{"formula": "polar Pca2₁ phase of HfO2 with 6.25 cat.% Na and compensating vacancies on 4.69% of O sites", "case": "σ = 0, Hf30Na2O61 SQS (one configuration), monodomain, direction 1 = longest axis, direction 3 = +P defined from the fluorite structure", "xc": "HSE06 hybrid DFT", "remark": "not checked against measurements; the polar phase is strongly distorted", "elastic constant C44 [GPa]": 74, "elastic constant C55 [GPa]": 63, "elastic constant C66 [GPa]": 87}
{"formula": "polar orthorhombic (Pca21) HfO2 with Mg on 3.12% of the cation sites and Mo on 3.12% of the cation sites", "case": "stress-free, one quasi-random Hf30MgMoO64 cell, single domain, axis 1 the long one and 3 along the polarization as counted from fluorite", "xc": "DFT-LDA", "remark": "not checked against measurements", "elastic constant C44 [GPa]": 91, "elastic constant C55 [GPa]": 96, "elastic constant C66 [GPa]": 136}
{"formula": "polar Pca2₁ Hf0.5Zr0.5O2 with cation-site fractions of 12.5% La and 6.25% Mo", "case": "σ = 0, Hf13Zr13La4Mo2O64 SQS (one configuration), monodomain, direction 1 = longest axis, direction 3 = +P defined from the fluorite structure", "xc": "DFT (PBEsol)", "remark": "not checked against measurements", "elastic constant C44 [GPa]": 67, "elastic constant C55 [GPa]": 53, "elastic constant C66 [GPa]": 89}
{"formula": "Pca2₁ HfO2 with 6.25% Y on cation sites and compensating vacancies on 1.56% of O sites, dopants filling adjacent cation planes perpendicular to the b axis in turn", "case": "σ = 0, Hf30Y2O63 simulation cell, monodomain, direction 1 = longest axis, direction 3 = +P defined from the fluorite structure", "xc": "DFT-LDA", "remark": "not checked against measurements", "elastic constant C44 [GPa]": 91, "elastic constant C55 [GPa]": 89, "elastic constant C66 [GPa]": 129}
{"formula": "polar orthorhombic (Pca21) Hf0.5Zr0.5O2 with La on 3.12% of the cation sites and P on 3.12% of the cation sites", "case": "stress-free, one quasi-random Hf15Zr15LaPO64 cell, single domain, axis 1 the long one and 3 along the polarization as counted from fluorite", "xc": "DFT-LDA", "remark": "not checked against measurements", "elastic constant C44 [GPa]": 85, "elastic constant C55 [GPa]": 83, "elastic constant C66 [GPa]": 118}
{"formula": "polar Pca2₁ phase of Hf0.25Zr0.75O2 with 6.25 cat.% Sr and compensating vacancies on 3.12% of O sites", "case": "σ = 0, Zr23Hf7Sr2O62 SQS (one configuration), monodomain, direction 1 = longest axis, direction 3 = +P defined from the fluorite structure", "xc": "r2SCAN+rVV10", "remark": "not checked against measurements", "elastic constant C44 [GPa]": 84, "elastic constant C55 [GPa]": 75, "elastic constant C66 [GPa]": 102}
{"formula": "polar Pca2₁ HfO2 with cation-site fractions of 6.25% Si and 6.25% Ti", "case": "σ = 0, Hf28Si2Ti2O64 SQS (one configuration), monodomain, direction 1 = longest axis, direction 3 = +P defined from the fluorite structure", "xc": "DFT (PBEsol)", "remark": "not checked against measurements; the polar phase is strongly distorted", "elastic constant C44 [GPa]": 72, "elastic constant C55 [GPa]": 29, "elastic constant C66 [GPa]": 81}
{"formula": "polar orthorhombic Hf0.5Zr0.5O2 doped with 3.12% Mg (cation-site basis) with both compensating (1.56%) and uncompensated (1.56%) vacancies on the O sites", "case": "σ = 0, Zr16Hf15MgO62 SQS (one configuration), monodomain, direction 1 = longest axis, direction 3 = +P defined from the fluorite structure", "xc": "r2SCAN meta-GGA", "remark": "not checked against measurements", "elastic constant C44 [GPa]": 78, "elastic constant C55 [GPa]": 75, "elastic constant C66 [GPa]": 116}
{"formula": "polar Pca2₁ Hf0.5Zr0.5O2 with cation-site fractions of 6.25% Ge and 6.25% Ce", "case": "σ = 0, Hf14Zr14Ge2Ce2O64 SQS (one configuration), monodomain, direction 1 = longest axis, direction 3 = +P defined from the fluorite structure", "xc": "r2SCAN+rVV10", "remark": "not checked against measurements", "elastic constant C44 [GPa]": 77, "elastic constant C55 [GPa]": 62, "elastic constant C66 [GPa]": 100}
{"formula": "polar Pca2₁ HfO2 with cation-site fractions of 12.5% Y and 6.25% Mo", "case": "σ = 0, Hf26Y4Mo2O64 SQS (one configuration), monodomain, direction 1 = longest axis, direction 3 = +P defined from the fluorite structure", "xc": "DFT-LDA", "remark": "not checked against measurements", "elastic constant C44 [GPa]": 87, "elastic constant C55 [GPa]": 83, "elastic constant C66 [GPa]": 120}
{"formula": "polar Pca2₁ Hf0.5Zr0.5O2 with cation-site fractions of 9.38% La and 9.38% V", "case": "σ = 0, Hf13Zr13La3V3O64 SQS (one configuration), monodomain, direction 1 = longest axis, direction 3 = +P defined from the fluorite structure", "xc": "r2SCAN meta-GGA", "remark": "not checked against measurements; the polar phase is strongly distorted", "elastic constant C44 [GPa]": 63, "elastic constant C55 [GPa]": 13, "elastic constant C66 [GPa]": 61}
{"formula": "polar orthorhombic (Pca2_1) Hf0.5Zr0.5O2, Gd on 6.25% of cation sites, Ti on 3.12% of cation sites, compensating O vacancies on 1.56% of O sites", "case": "σ = 0, Zr15Hf14Gd2TiO63 SQS (one configuration), monodomain, direction 1 = longest axis, direction 3 = +P defined from the fluorite structure", "xc": "r2SCAN meta-GGA", "remark": "not checked against measurements", "elastic constant C44 [GPa]": 80, "elastic constant C55 [GPa]": 68, "elastic constant C66 [GPa]": 111}
{"formula": "ZrO2 (polar orthorhombic, No. 29) doped with Al on 6.25% of cation sites and Cl on 3.12% of anion sites", "case": "σ = 0, Zr30Al2O62Cl2 SQS (one configuration), monodomain, direction 1 = longest axis, direction 3 = +P defined from the fluorite structure", "xc": "HSE06 hybrid DFT", "remark": "not checked against measurements", "elastic constant C44 [GPa]": 80, "elastic constant C55 [GPa]": 43, "elastic constant C66 [GPa]": 91}
{"formula": "Hf0.5Zr0.5O2 (polar orthorhombic, No. 29) doped with La on 3.12% of cation sites and H on 1.56% of anion sites", "case": "σ = 0, Zr16Hf15LaO63H SQS (one configuration), monodomain, direction 1 = longest axis, direction 3 = +P defined from the fluorite structure", "xc": "r2SCAN+rVV10", "remark": "not checked against measurements", "elastic constant C44 [GPa]": 91, "elastic constant C55 [GPa]": 90, "elastic constant C66 [GPa]": 127}
{"formula": "HfO2 (polar orthorhombic, No. 29) doped with Y on 6.25% of cation sites and H on 3.12% of anion sites", "case": "σ = 0, Hf30Y2O62H2 SQS (one configuration), monodomain, direction 1 = longest axis, direction 3 = +P defined from the fluorite structure", "xc": "r2SCAN meta-GGA", "remark": "not checked against measurements", "elastic constant C44 [GPa]": 93, "elastic constant C55 [GPa]": 86, "elastic constant C66 [GPa]": 126}